First-principles data

| compound | case | method | remark | ⁶⁷Zn C_Q [MHz] |
|---|---|---|---|---|
| amorphous InGaZnO4 of low density (5.53 g/cm³) | Zn atom (bonded to 5 O at 1.92 to 2.33 Å), defect-free, quenched sample 2 | HSE06 on r2SCAN geometries | such values missed their lab check; a learned potential made the glass | 18.1 |